Relaxed structures from a DFT study of these cases:
- an O vacancy with added 2 H near the interface of Al2O3 on Al0.25Ga0.75N(0001)
- an O vacancy near the interface of Al2O3 on Al0.25Ga0.75N(0001)

They can include metastable forms and reference structures, such as a clean host or a free molecule. Learned potentials proposed many of the starting structures, and made any amorphous part.

A periodic cell (Al71Ga56H6N75O78), relaxed in r2SCAN:
286
Lattice="11.4785 0 0 -0.4415 11.47 0 -0.3357 -0.4538 23.5157" pbc="T T T"
N 3.485 0.875 0.041
N 5.574 3.17 0.068
N 10.943 4.8 0.068
N 7.832 5.493 0.068
N 0.793 10.093 0.098
N 0.356 1.682 0.209
N 8.72 2.399 0.163
N 2.537 4 0.154
N 4.701 6.288 0.231
N 6.905 8.587 0.183
N 3.926 9.314 0.244
N 6.53 0.159 0.324
N 1.721 7.082 0.285
N 10.019 7.848 0.341
N 9.104 10.925 0.34
Al 5.172 1.453 0.743
Ga 2.179 2.179 0.738
Ga 10.478 3.023 0.73
Ga 7.348 3.723 0.692
Ga 4.323 4.459 0.791
Ga 1.201 5.25 0.79
Ga 9.569 5.988 0.787
Ga 6.539 6.754 0.785
Al 5.648 9.83 0.85
Ga 2.561 10.616 0.778
Ga 10.946 11.347 0.821
Al 8.277 0.723 0.888
Al 3.472 7.567 0.858
Ga 0.338 8.346 0.862
Ga 8.65 9.096 0.907
N 5.177 1.391 2.687
N 2.16 2.168 2.714
N 10.523 2.975 2.698
N 7.405 3.728 2.698
N 4.324 4.492 2.749
N 6.529 6.802 2.745
N 3.401 7.561 2.746
N 5.66 9.891 2.744
N 2.559 10.666 2.738
N 8.244 0.685 2.769
N 1.242 5.306 2.757
N 9.618 6.014 2.76
N 0.394 8.307 2.805
N 8.724 9.095 2.826
N 10.951 11.375 2.764
Al 6.509 0.181 3.344
Al 3.451 0.932 3.345
Ga 8.746 2.48 3.349
Ga 5.649 3.193 3.326
Ga 2.552 3.98 3.343
Ga 0.37 1.706 3.352
Ga 10.956 4.75 3.374
Ga 7.842 5.505 3.357
Ga 4.761 6.287 3.359
Al 1.686 7.044 3.377
Ga 10.069 7.805 3.381
Ga 6.953 8.582 3.41
Ga 3.877 9.364 3.359
Ga 0.813 10.116 3.401
Ga 9.167 10.894 3.399
N 6.542 0.177 5.248
N 3.427 0.899 5.262
N 0.333 1.729 5.314
N 8.807 2.48 5.313
N 5.668 3.216 5.287
N 2.565 3.982 5.302
N 10.95 4.711 5.342
N 7.833 5.55 5.319
N 4.821 6.322 5.32
N 1.69 7.04 5.279
N 10.053 7.844 5.343
N 3.866 9.391 5.314
N 7.009 8.568 5.366
N 0.849 10.131 5.351
N 9.192 10.842 5.357
Ga 8.306 0.688 5.925
Ga 5.199 1.431 5.903
Ga 2.12 2.195 5.941
Al 10.527 2.964 5.944
Ga 7.441 3.736 5.915
Ga 4.345 4.512 5.885
Ga 1.246 5.26 5.948
Ga 9.63 6.027 5.918
Al 6.556 6.814 5.915
Ga 3.455 7.585 5.921
Ga 0.372 8.33 5.931
Al 8.753 9.09 5.938
Ga 5.66 9.871 5.929
Al 2.577 10.636 5.931
Ga -0.066 -0.074 5.956
N 4.311 4.508 7.829
N 6.577 6.821 7.811
N 8.781 9.104 7.846
N 2.61 10.614 7.835
N -0.019 -0.038 7.918
N 8.319 0.718 7.887
N 5.199 1.449 7.853
N 2.096 2.233 7.92
N 10.536 2.915 7.857
N 7.48 3.705 7.872
N 1.293 5.238 7.931
N 9.659 6.015 7.867
N 3.481 7.633 7.881
N 0.394 8.321 7.885
N 5.632 9.88 7.887
Ga 5.665 3.24 8.431
Ga 4.805 6.304 8.418
Ga 6.541 0.206 8.516
Ga 3.438 0.934 8.515
Al 0.368 1.706 8.539
Al 8.792 2.456 8.469
Al 2.616 3.974 8.464
Ga 10.954 4.722 8.503
Ga 7.879 5.525 8.459
Ga 1.732 7.063 8.508
Ga 10.104 7.8 8.485
Ga 6.996 8.622 8.475
Al 3.901 9.389 8.482
Ga 0.846 10.105 8.523
Ga 9.232 10.904 8.488
N 4.843 6.29 10.347
N 8.832 2.473 10.354
N 5.646 3.283 10.356
N 2.708 3.981 10.364
N 7.869 5.539 10.413
N 10.128 7.77 10.434
N 3.915 9.431 10.384
N 9.27 10.909 10.433
N 6.509 0.221 10.478
N 3.421 0.905 10.485
N 0.346 1.71 10.492
N 10.944 4.707 10.485
N 1.78 7.047 10.499
N 6.985 8.699 10.457
N 0.894 10.057 10.49
Ga 7.443 3.709 10.909
Ga 1.311 5.207 10.877
Al 4.426 4.561 10.979
Ga 6.579 6.856 10.988
Ga 3.589 7.618 10.99
Ga 8.833 9.134 10.96
Al 5.634 9.945 11.037
Ga 0 -0.143 11.15
Ga 8.328 0.699 11.083
Ga 5.181 1.543 11.061
Ga 2.133 2.242 11.057
Al 10.498 2.948 11.086
Ga 9.609 6.016 11.115
Ga 0.407 8.264 11.125
Al 2.597 10.614 11.096
H 8.364 0.631 12.614
H 6.829 7.142 12.62
O 7.359 3.334 12.707
O 4.758 4.775 12.719
O 1.355 5.004 12.7
O 4.176 7.52 12.774
O 9.223 9.02 12.784
O 5.372 9.968 12.788
O 4.826 2.037 12.867
O 10.442 3.032 12.914
O 2.619 10.762 12.878
O 1.912 2.41 12.981
O 9.099 6.178 12.953
O -0.15 10.829 12.972
O 0.334 7.893 13.056
Al 8.375 7.717 13.551
Al 5.8 3.516 13.743
Al 0.595 3.61 13.671
Al 8.71 2.888 13.794
Al 4.239 6.067 13.822
Al 1.034 6.393 13.758
Al 3.395 2.175 13.933
Al 5.305 8.48 13.863
Al 10.746 9.328 13.878
Al 4.143 10.861 13.873
Al 1.674 -0.267 14.185
O -0.186 5.284 14.473
O 8.825 1.306 14.626
O 2.626 6.25 14.606
O 7.087 8.595 14.576
H 6.303 4.881 14.67
Al 9.613 5.714 14.685
O 4.131 3.506 14.843
O 5.637 0.354 14.884
O 3.228 0.638 14.904
O 8.76 4.228 14.897
O 5.322 6.939 14.935
O 4.213 9.406 14.932
O 9.527 7.534 14.974
O 0.57 0.814 15.132
O 6.805 2.722 15.061
O 0.792 9.656 15.086
O 9.589 10.241 15.055
Al 10.287 0.505 15.264
O 0.948 3.375 15.419
Al 7.138 1.046 15.471
Al 8.088 9.639 15.727
Al 7.277 4.175 16.105
Al 6.577 7.344 16.248
Al 0.025 4.794 16.346
Al 4.595 0.762 16.393
Al 2.459 6.421 16.373
O 7.356 11.046 16.409
Al 0.619 1.982 16.611
Al 4.198 3.797 16.574
O 9.905 5.66 16.599
O 0.794 6.336 16.619
Al 4.027 9.118 16.632
O 2.565 8.15 16.736
Al 0.974 9.046 16.737
O 10.375 1.352 16.786
O 7.455 5.927 16.775
Al 9.604 7.434 16.877
O 8.017 8.372 16.919
O 6.173 1.31 17.093
O 3.744 2.193 17.133
O 5.763 4.171 17.231
O 10.764 8.76 17.242
O 3.181 5.099 17.261
O 5.292 8.046 17.304
O 3.938 10.71 17.374
O 8.457 3.67 17.514
O -0.113 3.48 17.572
Al 9.612 2.444 17.95
Al 7.194 0.275 17.967
O 1.521 1.355 18.076
Al 8.626 5.356 18.181
O 1.494 9.782 18.342
O 8.507 1.125 18.649
O 9.587 6.914 18.698
Al 3.251 2.201 18.845
Al 10.312 9.329 18.882
Al 5.786 4.46 18.998
Al 5.007 7.571 19.012
Al 1.538 -0.09 19.122
O 5.921 10.679 19.111
O 2.13 3.588 19.242
O 8.698 10.017 19.21
O -0.631 10.992 19.16
Al 2.856 5.237 19.267
O 4.585 5.886 19.262
O 1.613 6.555 19.288
O 3.68 8.731 19.309
Al 4.099 10.568 19.283
Al 0.313 3.346 19.374
O 3.379 0.494 19.524
O 10.548 2.092 19.47
O 7.397 5.043 19.533
Al 1.848 8.342 19.511
Al 9.85 0.446 19.584
O 4.759 3.111 19.574
O 10.755 4.777 19.648
Al -0.324 6.519 19.656
Al 7.131 9.564 19.72
O 6.476 7.987 19.811
O -0.009 8.373 19.856
O 1.554 -0.366 21.043
O 2.99 5.055 21.199
O 3.964 10.503 21.227
O 9.288 0.531 21.301
O 6.686 1.94 21.255
O 0.556 3.395 21.285
O 1.957 8.564 21.331
Al 5.21 2.822 21.444
Al 7.555 5.019 21.448
O 3.392 2.182 21.476
O 8.894 3.752 21.459
O 5.746 4.649 21.459
O 10.778 6.328 21.461
O 7.25 9.644 21.492
Al 3.16 0.362 21.582
Al 10.591 4.456 21.586
O 7.993 6.821 21.584
O 4.782 7.528 21.577
O 10.028 9.207 21.66
Al 0.428 9.526 21.684
Al 8.312 2.039 21.782
Al 2.23 3.534 21.787
Al 6.601 7.971 21.758
Al 4.435 5.783 21.886
Al 3.606 8.882 21.888
Al 9.595 7.462 22.031
Al 8.74 10.398 22.036
H 0.027 1.219 22.702
H 6.221 -0.299 22.813
H 1.343 6.655 22.78

A periodic cell (Al71Ga56H6N75O78), relaxed in r2SCAN:
286
Lattice="11.4785 0 0 -0.4415 11.47 0 -0.3357 -0.4538 23.5157" pbc="T T T"
N 3.493 0.876 0.039
N 5.576 3.172 0.066
N 10.947 4.802 0.069
N 7.836 5.493 0.066
N 0.795 10.083 0.071
N 0.36 1.682 0.201
N 8.722 2.401 0.161
N 2.537 4.001 0.153
N 4.705 6.289 0.228
N 6.913 8.589 0.183
N 6.535 0.162 0.325
N 1.729 7.081 0.283
N 10.023 7.847 0.338
N 3.94 9.319 0.253
N 9.108 10.924 0.338
Al 5.176 1.454 0.745
Ga 2.183 2.178 0.733
Ga 10.481 3.022 0.728
Ga 7.35 3.723 0.693
Ga 4.325 4.461 0.789
Ga 1.203 5.251 0.793
Ga 9.571 5.988 0.788
Ga 6.542 6.758 0.783
Ga 2.561 10.614 0.767
Ga 10.954 11.341 0.805
Al 8.282 0.724 0.887
Al 3.478 7.569 0.856
Ga 0.343 8.345 0.854
Ga 8.656 9.094 0.906
Al 5.66 9.833 0.857
N 5.177 1.391 2.688
N 2.159 2.167 2.709
N 10.521 2.973 2.696
N 7.402 3.727 2.697
N 4.324 4.49 2.746
N 6.528 6.8 2.742
N 3.401 7.56 2.741
N 5.662 9.892 2.747
N 2.556 10.665 2.729
N 8.243 0.684 2.767
N 1.242 5.303 2.757
N 9.616 6.011 2.759
N 0.395 8.305 2.799
N 8.725 9.093 2.823
N 10.951 11.372 2.75
Al 6.508 0.181 3.346
Al 3.448 0.93 3.34
Ga 0.369 1.7 3.346
Ga 8.743 2.478 3.348
Ga 5.647 3.193 3.329
Ga 2.553 3.977 3.341
Ga 10.954 4.747 3.373
Ga 7.84 5.503 3.357
Ga 4.76 6.285 3.356
Al 1.688 7.043 3.372
Ga 10.069 7.803 3.378
Ga 6.953 8.58 3.407
Ga 3.875 9.362 3.353
Ga 0.811 10.116 3.393
Ga 9.168 10.893 3.392
N 6.536 0.176 5.249
N 3.42 0.897 5.259
N 0.327 1.721 5.309
N 8.798 2.475 5.313
N 5.661 3.215 5.292
N 2.565 3.977 5.299
N 10.944 4.705 5.342
N 7.827 5.546 5.319
N 4.815 6.317 5.314
N 1.689 7.037 5.272
N 10.046 7.84 5.338
N 3.857 9.386 5.307
N 0.84 10.131 5.342
N 9.185 10.839 5.349
N 7.001 8.564 5.358
Ga 8.3 0.681 5.926
Ga 5.192 1.428 5.901
Ga 2.112 2.193 5.939
Al 10.52 2.954 5.937
Ga 7.434 3.733 5.917
Ga 4.34 4.515 5.895
Ga 1.246 5.256 5.935
Ga 9.623 6.025 5.918
Al 6.547 6.812 5.912
Ga 3.455 7.578 5.922
Ga 0.369 8.327 5.918
Al 8.742 9.089 5.931
Ga 5.651 9.865 5.925
Al 2.568 10.632 5.92
Ga -0.077 -0.08 5.956
N 10.522 2.897 7.849
N 4.306 4.513 7.843
N 6.564 6.821 7.799
N 8.762 9.103 7.833
N 2.594 10.608 7.821
N -0.041 -0.05 7.92
N 8.308 0.707 7.891
N 5.184 1.444 7.855
N 2.078 2.232 7.923
N 7.467 3.7 7.877
N 1.294 5.229 7.912
N 9.651 6.012 7.872
N 3.478 7.622 7.879
N 0.391 8.317 7.866
N 5.614 9.874 7.877
Ga 5.651 3.237 8.427
Ga 6.527 0.19 8.506
Ga 3.417 0.925 8.498
Al 0.351 1.689 8.543
Al 8.778 2.446 8.463
Al 2.61 3.972 8.471
Ga 10.962 4.704 8.46
Ga 7.851 5.535 8.462
Ga 4.815 6.312 8.46
Ga 1.723 7.055 8.491
Ga 10.095 7.819 8.455
Ga 6.978 8.611 8.491
Al 3.885 9.382 8.471
Ga 0.833 10.099 8.515
Ga 9.211 10.884 8.509
N 8.812 2.457 10.357
N 5.629 3.272 10.369
N 2.704 3.979 10.382
N 10.961 4.674 10.439
N 7.857 5.541 10.409
N 4.859 6.3 10.389
N 10.124 7.798 10.404
N 6.953 8.72 10.434
N 3.88 9.423 10.37
N 6.484 0.215 10.473
N 3.386 0.896 10.468
N 0.319 1.685 10.503
N 1.759 7.034 10.467
N 0.875 10.053 10.473
N 9.235 10.88 10.466
Ga 7.432 3.711 10.861
Ga 1.306 5.208 10.884
Ga 9.648 6.019 10.904
Ga 5.14 1.515 11.005
Al 4.429 4.578 10.98
Ga 3.562 7.606 10.971
Ga 8.779 9.099 11.011
Al 5.6 9.932 11.022
Ga 8.302 0.68 11.087
Ga 2.104 2.235 11.053
Al 10.483 2.934 11.071
Ga 0.407 8.266 11.115
Al 2.567 10.605 11.087
Ga -0.034 -0.19 11.178
Ga 6.579 6.904 11.255
H 8.302 0.676 12.628
O 7.341 3.447 12.721
O 1.281 5.011 12.715
O 4.738 1.997 12.837
O 4.779 4.759 12.76
H 8.446 5.331 12.797
O 9.145 6.01 12.849
O 3.998 7.498 12.799
O 9.063 8.793 12.836
O 5.262 9.958 12.762
O 10.39 3.052 12.911
O 2.549 10.783 12.87
O 1.858 2.425 12.975
O 0.325 7.86 12.987
O -0.246 10.683 12.969
Al 7.893 7.594 13.397
Al 5.679 3.361 13.607
Al 0.544 3.619 13.687
Al 8.722 2.974 13.798
Al 4.096 6.042 13.818
Al 0.926 6.39 13.782
Al 5.2 8.444 13.823
Al 4.074 10.851 13.876
Al 3.301 2.149 13.957
Al 10.61 9.118 13.959
Al 1.125 11.132 14.151
O -0.278 5.251 14.52
O 6.894 8.691 14.59
O 8.732 1.42 14.672
O 2.512 6.229 14.658
H 7.863 6.546 14.691
O 5.589 0.41 14.842
O 4.096 3.509 14.82
Al 9.529 5.876 14.786
O 3.173 0.623 14.92
O 8.683 4.31 14.92
O 5.321 6.768 14.866
O 4.142 9.382 14.921
O 10.073 7.636 14.991
O 9.487 10.268 14.996
O 0.49 0.816 15.061
O 6.66 2.922 15.061
O 0.794 9.655 15.12
Al 10.208 0.507 15.244
O 0.924 3.356 15.426
Al 7.064 1.136 15.458
Al 7.997 9.662 15.666
Al 6.651 7.283 16.124
Al 7.332 4.131 16.301
Al 4.551 0.762 16.381
Al -0.051 4.768 16.354
Al 2.376 6.407 16.428
O 7.301 11.076 16.38
Al 0.587 1.944 16.589
Al 4.178 3.79 16.571
O 9.815 5.725 16.645
Al 4.034 9.091 16.628
O 8.137 8.289 16.735
O 10.343 1.324 16.781
O 0.733 6.253 16.772
Al 9.812 7.539 16.834
O 2.544 8.137 16.774
Al 1.024 9.164 16.784
O 7.335 5.872 16.921
O 6.16 1.356 17.061
O 3.716 2.19 17.128
O 5.353 8.034 17.21
O 5.741 4.106 17.258
O 3.189 5.102 17.266
O 10.847 8.883 17.329
O 3.953 10.707 17.344
O -0.174 3.449 17.565
O 8.497 3.688 17.593
Al 7.183 0.302 17.941
Al 9.636 2.432 17.973
O 1.487 1.326 18.051
Al 8.643 5.46 18.216
O 1.578 9.832 18.395
O 8.5 1.133 18.648
O 9.672 7.054 18.726
Al 3.26 2.215 18.853
Al 5.071 7.567 18.923
Al 5.798 4.484 19.018
Al 10.277 9.275 18.976
O 5.904 10.723 19.096
Al 1.519 -0.076 19.154
O 2.118 3.591 19.219
O 4.609 5.903 19.247
O 8.663 10.028 19.192
O -0.64 10.955 19.237
Al 2.88 5.235 19.266
O 1.655 6.57 19.315
O 3.743 8.724 19.253
Al 4.084 10.573 19.26
Al 0.302 3.36 19.371
O 3.386 0.519 19.519
O 10.562 2.076 19.49
Al 1.918 8.357 19.518
Al 9.839 0.428 19.586
O 4.752 3.134 19.58
O 10.752 4.812 19.622
O 7.416 5.072 19.56
Al -0.257 6.543 19.671
Al 7.098 9.612 19.735
O 6.494 8.011 19.787
O 0.069 8.41 19.925
O 1.575 -0.359 21.057
O 6.689 1.961 21.248
O 3.01 5.049 21.189
O 3.978 10.509 21.208
O 9.269 0.529 21.3
O 0.56 3.428 21.273
O 2.023 8.571 21.334
Al 5.209 2.833 21.45
O 3.392 2.189 21.477
O 8.905 3.757 21.461
O 5.751 4.657 21.455
Al 7.561 5.022 21.463
O 10.798 6.335 21.466
O 7.224 9.664 21.501
Al 3.174 0.366 21.581
Al 10.592 4.471 21.592
O 7.999 6.827 21.583
O 4.809 7.536 21.587
O 10.002 9.201 21.627
Al 0.45 9.502 21.64
Al 8.314 2.044 21.78
Al 2.233 3.542 21.79
Al 6.61 7.976 21.752
Al 4.445 5.795 21.883
Al 3.649 8.896 21.903
Al 9.599 7.461 22.029
Al 8.73 10.398 22.037
H 0.033 1.218 22.694
H 6.226 -0.299 22.814
H 1.352 6.651 22.778

A periodic cell (Al71Ga56H6N75O78, charge +4), relaxed in r2SCAN:
286
Lattice="11.4785 0 0 -0.4415 11.47 0 -0.3357 -0.4538 23.5157" pbc="T T T"
N 3.489 0.883 0.023
N 5.575 3.177 0.042
N 2.524 4.004 0.14
N 10.942 4.794 0.139
N 7.831 5.493 0.069
N 0.802 10.084 0.061
N 0.354 1.679 0.201
N 8.715 2.397 0.159
N 4.708 6.292 0.203
N 6.911 8.589 0.192
N 6.532 0.158 0.323
N 1.73 7.078 0.288
N 10.031 7.842 0.339
N 3.94 9.324 0.263
N 9.111 10.917 0.343
Al 5.174 1.454 0.73
Ga 2.178 2.176 0.725
Ga 7.345 3.717 0.694
Ga 10.471 2.997 0.753
Ga 4.321 4.464 0.771
Ga 1.215 5.255 0.818
Ga 9.558 5.999 0.82
Ga 6.533 6.762 0.787
Ga 2.56 10.622 0.766
Ga 10.956 11.335 0.806
Al 8.278 0.715 0.886
Al 3.481 7.569 0.854
Ga 0.349 8.348 0.853
Ga 8.657 9.09 0.91
Al 5.66 9.833 0.868
N 5.173 1.383 2.678
N 2.156 2.158 2.703
N 10.516 2.957 2.711
N 7.398 3.72 2.702
N 4.319 4.484 2.737
N 3.401 7.551 2.747
N 2.554 10.658 2.73
N 8.239 0.672 2.769
N 1.239 5.295 2.772
N 9.606 6.005 2.781
N 6.521 6.79 2.754
N 0.392 8.298 2.801
N 8.719 9.081 2.833
N 5.659 9.881 2.76
N 10.949 11.36 2.753
Al 6.502 0.173 3.338
Al 3.446 0.922 3.331
Ga 0.37 1.685 3.34
Ga 8.737 2.461 3.341
Ga 5.637 3.179 3.31
Ga 2.55 3.962 3.328
Ga 3.87 9.357 3.345
Ga 10.95 4.733 3.366
Ga 7.828 5.493 3.361
Ga 4.752 6.274 3.354
Al 1.683 7.036 3.367
Ga 10.068 7.8 3.374
Ga 6.948 8.57 3.408
Ga 0.81 10.108 3.387
Ga 9.165 10.884 3.384
N 6.527 0.158 5.252
N 3.416 0.881 5.26
N 0.327 1.701 5.31
N 8.793 2.451 5.314
N 5.65 3.19 5.284
N 2.556 3.956 5.293
N 10.94 4.687 5.345
N 7.817 5.529 5.347
N 4.803 6.3 5.341
N 1.675 7.023 5.275
N 10.04 7.826 5.348
N 3.851 9.376 5.317
N 0.837 10.115 5.344
N 6.992 8.546 5.385
N 9.18 10.823 5.353
Ga -0.08 -0.098 5.938
Ga 8.291 0.658 5.908
Ga 5.182 1.406 5.891
Ga 2.109 2.173 5.924
Al 10.517 2.931 5.914
Ga 7.422 3.697 5.877
Ga 4.327 4.478 5.863
Ga 1.243 5.236 5.91
Ga 9.629 6.009 5.886
Al 6.536 6.795 5.907
Ga 3.432 7.575 5.894
Ga 0.362 8.319 5.9
Al 8.739 9.077 5.912
Ga 5.64 9.856 5.908
Al 2.559 10.622 5.915
N 10.52 2.87 7.838
N 4.29 4.461 7.832
N 8.754 9.085 7.846
N 2.584 10.594 7.833
N -0.045 -0.075 7.918
N 8.292 0.674 7.891
N 5.178 1.412 7.866
N 2.079 2.208 7.925
N 7.454 3.652 7.858
N 1.29 5.204 7.908
N 9.658 5.988 7.875
N 6.545 6.79 7.862
N 3.436 7.615 7.881
N 0.37 8.305 7.867
N 5.606 9.854 7.9
Ga 7.876 5.453 8.339
Ga 4.723 6.262 8.334
Al 8.778 2.409 8.425
Ga 5.643 3.197 8.409
Ga 10.974 4.662 8.416
Ga 10.09 7.802 8.426
Ga 6.98 8.628 8.414
Ga 6.518 0.175 8.514
Ga 3.41 0.907 8.499
Al 0.358 1.663 8.511
Al 2.592 3.941 8.464
Ga 1.674 7.028 8.463
Al 3.867 9.374 8.46
Ga 0.825 10.081 8.51
Ga 9.213 10.882 8.482
N 8.814 2.428 10.321
N 4.76 6.261 10.319
N 5.638 3.239 10.371
N 2.687 3.966 10.398
N 10.947 4.643 10.432
N 7.857 5.475 10.38
N 10.104 7.759 10.414
N 3.872 9.399 10.385
N 6.474 0.163 10.515
N 3.387 0.876 10.496
N 0.332 1.664 10.472
N 1.702 7.006 10.469
N 6.953 8.629 10.538
N 0.863 10.024 10.495
N 9.225 10.859 10.45
Ga 6.534 6.795 10.562
Ga 9.644 5.973 10.773
Ga 3.484 7.586 10.846
Ga 7.442 3.634 10.851
Ga 1.285 5.181 10.912
Ga 5.13 1.493 11.03
Al 10.489 2.889 11.021
Al 4.415 4.525 10.961
Ga 8.81 9.089 10.991
Ga -0.032 -0.175 11.138
Ga 8.304 0.66 11.062
Ga 2.101 2.215 11.056
Ga 0.379 8.247 11.133
Al 5.579 9.887 11.061
Al 2.553 10.594 11.105
H 8.337 0.77 12.597
O 7.441 3.484 12.74
O 4.899 4.822 12.688
O 10.426 2.955 12.848
O 1.195 5.016 12.753
O 3.788 7.465 12.812
O 9.235 8.948 12.804
O 5.282 9.816 12.816
O 4.742 2.11 12.88
H 7.882 5.47 12.95
O 2.591 10.743 12.907
O 1.876 2.448 12.981
O -0.19 10.819 12.962
O 8.576 6.125 13.133
O 0.299 7.891 13.075
H 3.011 7.872 13.236
Al 5.794 3.415 13.548
Al 8.825 2.803 13.733
Al 0.501 3.575 13.665
Al 8.453 7.792 13.78
Al 0.781 6.351 13.867
Al 5.184 8.394 13.937
Al 10.759 9.336 13.914
Al 4.094 10.802 13.904
Al 3.317 2.305 13.997
Al 4.006 5.708 13.985
Al 1.615 -0.196 14.168
O 10.992 5.26 14.511
O 8.684 1.26 14.628
O 7 8.488 14.587
O 2.426 6.258 14.656
O 5.574 0.385 14.832
O 4.043 3.884 14.794
O 5.201 6.775 14.763
O 3.154 0.754 14.92
Al 9.25 5.615 15.013
O 9.652 7.492 15.031
O 4.135 9.35 14.983
O 0.443 0.854 15.052
O 6.575 2.907 15.069
O 8.945 3.875 15.079
O 0.758 9.738 15.096
O 9.482 10.178 15.076
Al 10.18 0.451 15.275
Al 7.055 1.085 15.445
O 0.91 3.392 15.392
O 7.472 5.767 15.622
Al 8.018 9.575 15.87
Al 6.529 7.182 16.058
Al 7.402 4.049 16.259
Al -0.108 4.73 16.312
Al 4.559 0.809 16.383
Al 2.293 6.438 16.444
O 7.247 11.002 16.416
Al 0.562 1.958 16.572
Al 4.292 3.958 16.618
O 0.625 6.273 16.638
O 2.449 8.166 16.739
Al 3.969 9.084 16.735
O 10.319 1.292 16.782
O 9.728 5.652 16.827
Al 0.943 9.196 16.774
O 7.972 8.135 16.885
O 6.194 1.383 17.044
Al 9.691 7.452 16.979
O 3.806 2.327 17.054
O 5.282 7.905 17.173
O 5.875 4.434 17.266
O 3.195 5.194 17.274
O 10.759 8.847 17.282
O 3.958 10.753 17.328
O -0.196 3.428 17.533
O 8.46 3.679 17.686
Al 7.168 0.308 17.966
O 1.541 1.34 17.968
Al 9.612 2.387 17.963
O 1.541 9.857 18.347
Al 9.046 5.221 18.59
O 8.5 1.117 18.655
Al 3.246 2.258 18.782
O 9.707 7.121 18.829
Al 5.064 7.582 18.95
Al 10.272 9.268 18.99
Al 1.52 -0.045 19.122
Al 5.852 4.548 19.126
O 3.735 8.769 19.122
O 5.898 10.73 19.105
O 2.087 3.621 19.17
O 8.66 10.032 19.166
O -0.639 10.965 19.19
Al 2.888 5.249 19.276
O 4.61 5.93 19.293
O 1.641 6.585 19.27
Al 4.089 10.625 19.27
Al 0.269 3.402 19.353
O 3.387 0.566 19.477
O 10.568 2.086 19.477
O 4.747 3.18 19.511
O 10.636 4.868 19.459
Al 1.925 8.394 19.489
Al 9.846 0.422 19.593
O 7.507 5.131 19.577
Al -0.214 6.594 19.711
Al 7.104 9.623 19.744
O 6.498 8.026 19.774
O 0.103 8.443 19.929
O 1.577 -0.337 21.023
O 6.7 2.005 21.205
O 0.538 3.563 21.217
O 3.004 5.068 21.173
O 3.962 10.526 21.18
O 9.278 0.531 21.3
O 2.053 8.589 21.301
Al 5.203 2.838 21.441
O 5.763 4.679 21.38
O 3.384 2.222 21.45
O 8.926 3.774 21.472
Al 7.575 5.047 21.531
O 10.791 6.292 21.457
O 7.23 9.675 21.504
Al 3.163 0.394 21.573
O 8.001 6.845 21.602
O 4.805 7.571 21.56
O 10.009 9.2 21.607
Al 0.471 9.522 21.633
Al 8.313 2.044 21.781
Al 2.223 3.571 21.783
Al 10.578 4.468 21.758
Al 6.613 7.994 21.765
Al 4.445 5.822 21.855
Al 3.654 8.925 21.926
Al 9.607 7.466 22.031
Al 8.74 10.399 22.045
H 0.012 1.201 22.694
H 6.231 -0.315 22.813
H 1.363 6.64 22.783
